When trigonal GaAl₂P₃ (P3m1, #156) (-2.4% biaxial strain in the (0001) plane, other dimensions held) is calculated with PBE0@PBE, the theoretical smallest direct gap is 4.130 eV.

We ran hybrid DFT (HSE06) on orthorhombic ordered Hf₀.₂₅Ti₀.₇₅O₂ (Cmmm, #65) (+1% biaxial strain in the (001) plane) and found that its theoretical smallest direct gap is 3.661 eV.